Calculated properties

According to r²SCAN, Ta2W3Al6 in Amm2 has a mean bond length at the W site for 13-fold coordination of 2.865 Å.